Calculations on Ba2SeS (space group P4/mmm) (+1.2% biaxial strain in the (001) plane) with DFT (PBEsol) yield a theoretical minimum direct energy gap of 1.863 eV. With PET-OMat-S (machine-learned potential), we obtain for FeCo2Ni (space group P4/mmm, tetragonal) (remark: without LO-TO splitting) a maximum zone-center phonon frequency (no LO-TO splitting) of 275 cm-1. With HSE06@PBE, we obtain for ilmenite-type LiNbO3 (-2.4% biaxial strain in the (0001) plane) a theoretical electronic band gap of 5.9 eV. In the lab, unstrained LiNbO3 (trigonal, R3c) shows a band gap of 4.0 eV. With DFT (PBEsol), we obtain for Nb2CuAl (space group Pmmm, orthorhombic) (+0.5% biaxial strain in the (001) plane) a volume per atom of 16 Å3/atom. Calculations on Co2AgCu2 (space group C2/m, monoclinic) (-2% uniaxial strain along [001]) with EAM (force field) yield a volume per atom of 13 Å3/atom. With DFT (PBE), we obtain for SiC (space group P-6m2, hexagonal) (remark: doubtful: it includes the strain energy of another functional's geometry) a relative energy vs. the P3m1 polymorph of 758.1 meV per atom. With DFT (PBEsol), we obtain for La3Al3N2O6 (space group Cm, monoclinic) a ΔE_f of -2.6 eV/atom. With DFT (PBEsol), we obtain for Li4BN2Cl (space group P4/mmm, tetragonal) a ΔE_f of -0.9 eV/atom. With DFT (PBE), we obtain for β-Si3N4 (-1.5% biaxial strain in the (0001) plane) a lattice parameter along the a axis of 7.549 angstrom, a c-axis lattice parameter of 2.946 angstrom, a density of 3.205 g cm⁻³, a mean NN distance of 1.727 angstrom, a shortest Si–X distance (X in the first shell) of 1.723 angstrom and a maximum first-shell bond length around silicon of 1.742 angstrom. In the lab, unstrained Si3N4 (β, P63/m) shows a = 7.595 Å and a density of 3.1 g/cm³ (ceramic, hot-pressed). Calculations on TiTaC2 (space group Pmmn, orthorhombic) (+0.8% uniaxial strain along [100]) with MACE-MPA-0 (machine-learned potential) yield a minimum optical phonon frequency ω_min at the Γ point (imaginary modes negative) of 119.4 cm-1. Calculations on a two-dimensional (2D) nanosheet of WSeTe (+1.2% biaxial strain in its plane) with DFT-LDA (remark: doubtful) yield an electron affinity χ of 4.2 eV. With r2SCAN meta-GGA, we obtain for TiMo2ReS8 (space group P3m1, trigonal) (+3% biaxial strain in the (0001) plane) (remark: doubtful) an electronic DOS in a window of about ±0.4 eV centered on the Fermi energy of 0.232 states/eV per atom and a spin polarisation of the electronic states near the Fermi level of 31.17 %. Calculations on rhombohedral FeF3 (space group R-3c, rhombohedral) (+1.5% biaxial strain in the (0001) plane) with PBE+U yield a magnetic moment per atom of 0.0 μB/atom. With r2SCAN meta-GGA, we obtain for ordered Mg0.4Zn0.6O (space group Imm2, orthorhombic) (-0.5% biaxial strain in the (001) plane) a lattice parameter along the a axis of 3.212 angstrom, a lattice parameter b of 16.01 angstrom, a c-axis lattice parameter of 4.592 angstrom, a density of 4.568 g cm⁻³, a mean NN distance of 1.966 angstrom and a shortest Mg–X distance (X in the first shell) of 1.959 angstrom. Calculations on BaSrZrTiO6 (space group Pmmm) (at 2 GPa) with DFT (PBE) yield a directional harmonic mean hole mass ⟨1/m_h*⟩⁻¹ of 1.278 m0. Calculations on Ni2Ge (space group Pnma) (+0.75% biaxial strain in the (010) plane) with DFT (PBE) yield a volume per atom of 12 Å3/atom.